Simulation summary

Formula & Symmetry & Functional & Refractive index at long wavelengths & Electronic permittivity & Refractive index at 589 nm & Birefringence at long wavelengths & Birefringence at 589 nm & Abbe number \\
\hline
Ba₂MgF₆ & P2₁/c & r²SCAN shifted to the HSE06 gap & 1.47 & 2.17 & 1.48 & 0.013 & 0.014 & 95 \\